Gaᵢ⁰ in Ga₆Au₃Sr₂ (space group P31m) (33-atom cell, from the pure elements) was studied in DFT (PBEsol), where its formation energy equals 0.9 eV.

Ti₂NbHfC₄ (space group Cm) was studied in GAM (remark: doubtful: it includes the strain energy of another functional's geometry), where its ΔEf equals -0.2 eV/atom.

Within PBE0-1/3, ordered Sn₂HgS₁.₅Te₁.₅ (space group Pm) is found to have a median energy of optical transitions of 3.760 eV.

Within HSE06 hybrid DFT, Va(Ni)⁰ in Ni₂ScP₂ (space group I4/mmm) (25-atom cell) is found to have a D(E) averaged from about 0.4 eV below to about 0.4 eV above EF of 0.231 states/eV per atom.

Within HSE06 hybrid DFT, the (11-20) surface of VTa2NbC4 (space group R-3m) (7.7 Å film) (remark: doubtful: it includes the strain energy of another functional's geometry) is found to have a surface energy of 3.4 J/m2.

Within DFT (PBEsol), Hf3C2Si (space group P63/mmc) is found to have a D(E) averaged from about 0.4 eV below to about 0.4 eV above EF of 0.258 states/eV per atom.

RbC₂O₂ (space group P1̄) was studied in r2SCAN meta-GGA (remark: doubtful: two programs disagree under PBEsol), where its lattice constant a equals 4.531 Å and its length of lattice vector c equals 6.298 Å.

Within r2SCAN meta-GGA, Liᵢ⁰ in VY₆O₁₂ (space group R3̄) (38-atom cell) is found to have a spin polarization around the Fermi energy of -19.62 % and a max. atomic spin moment ms of 0.112 μB.

The (11-20) surface of SrMg2P2 (space group P-3m1) (10.7 Å film) was studied in DFT (PBEsol), where its IP equals 4.3 eV.

Within LDA+U, Cr substituting for Mn in H4MnPO5F (space group P-1) (1 in 4) is found to have a cell spin magnetic moment of 19 μB and a max. atomic spin moment ms of 4.660 μB.

Within MS-PBEl, Pt(Bi)⁰ in Bi₂PtSc₆ (space group P31m) (27-atom cell, from the pure elements) (remark: doubtful: it includes the strain energy of another functional's geometry) is found to have a formation energy of -0.5 eV.

Within DFT-LDA, an ultrathin sheet of tolbachite (CuCl₂) (3 layers) is found to have a max. atomic spin moment ms of 0.458 μB.

Within MACE-MPA-0 (machine-learned potential), CoRu₇ (space group P6̄m2) (remark: without LO-TO splitting) is found to have a highest Γ-point phonon frequency of 247 cm⁻¹.

Ta(Ti) in cubic Laves phase Cr₂Ti (1 in 8) was studied in HISS, where its D(E) averaged from about 0.4 eV below to about 0.4 eV above EF equals 0.344 states/eV per atom.

Within HSE06 hybrid DFT, the (100) surface plane of SrSeO₄ (space group Cmcm) (11.2 Å film) is found to have a mean nearest-neighbour (NN) spacing of 1.783 Å, a slab thickness d between the centres of the outermost atoms of 10.03 Å and a minimum interatomic distance of 1.619 Å.

Within DFT (PBEsol), W₃PN₂ (space group R32) is found to have a bulk elastic modulus of 273 GPa.

1T-SnSSe was studied in rev-vdW-DF2, where its lattice constant a equals 3.777 Å and its length of lattice vector c equals 5.982 Å.

Within r2SCAN meta-GGA, the (100) surface plane of SrLi₂GeS₄ (space group I4̄2m) (13.0 Å film) is found to have an electron affinity χ of 4.0 eV.

Within SCAN+rVV10, the (001) surface plane of Al₂Cu₃Au₂ (space group C2/m) (18.9 Å film) is found to have a work function Φ of 4.5 eV.

Within DFT (PBEsol), Y substituting for La in LaAuS2 (space group Pbcm) (1 in 8) is found to have a substitution energy E_sub of 0.5 eV.

Within r²SCAN+SOC, Nᵢ⁰ in Zn₃Rh₂IrZr₃ (space group P31m) (27-atom cell) is found to have a D(E) averaged from about 0.4 eV below to about 0.4 eV above EF of 0.623 states/eV per atom.

Cᵢ⁰ in Sn₃InAu₆ (space group Cmc2₁) (40-atom cell) was studied in HSEsol, where its D(E) averaged from about 0.4 eV below to about 0.4 eV above EF equals 0.302 states/eV per atom.

Within r2SCAN meta-GGA, ScY₂MgC (space group P4/mmm) is found to have a D(E) averaged from about 0.4 eV below to about 0.4 eV above EF of 0.837 states/eV per atom.

Within MACE-MPA-0 (machine-learned potential), Pb(B) (4-fold site) in MgB₄ (space group Pnma) (1 in 32) is found to have a substitution energy E_sub of 5.1 eV.